Simulation summary

[PET-OMat-S (machine-learned potential)] HfZrO4 (space group P-4m2), at 4 GPa (remark: without LO-TO splitting): highest-frequency Γ mode without LO–TO splitting = 653 cm-1
[GGA-PBEsol] InGa₂As₃ (indium gallium arsenide) (space group P3m1) (remark: without LO-TO splitting): highest-frequency Γ mode without LO–TO splitting = 253 cm-1
[MACE-MPA-0 (machine-learned potential)] NiAs-type MoN (remark: without LO-TO splitting): highest-frequency Γ mode without LO–TO splitting = 653 cm-1
[GGA-PBEsol] MgZn₃S₃Te (space group P3m1), +3% [112̄0] uniaxial strain, lateral dimensions fixed (remark: without LO-TO splitting): highest-frequency Γ mode without LO–TO splitting = 350 cm-1